First-principles data

Formula & Symmetry & System & Functional & Magnetic moment [μB/atom] \\
\hline
hexagonal FeSe (11-20) surface & No. 194 & 3.8 Å film & DFT-PBE & 1.83 \\
KFe2As2 (101) surface & No. 139 & 7.1 Å film & DFT-PBEsol & 0.62 \\
Ni3S2 & - & (10-11) thin film, about 8 Å thick, with Cr for the outermost Ni & DFT-PBEsol & 0.61 \\
HfVO4 & - & (010) thin film, about 13 Å thick ({110} on the underlying tetragonal axes), with S for the outermost O & DFT-HSE06 & 0.17 \\
awaruite (Ni3Fe) & - & (111) surface, 8.2 Å film & DFT-PBE & 1.19 \\
Sr3CdFe2O6 & No. 12 & - & revPBE & 0.55 \\
FePdPb4 & No. 97 & - & DFT-PBE & 0.40 \\
FeCoNi (010) surface & No. 44 & 5.2 Å film & DFT (LDA) & 1.69 \\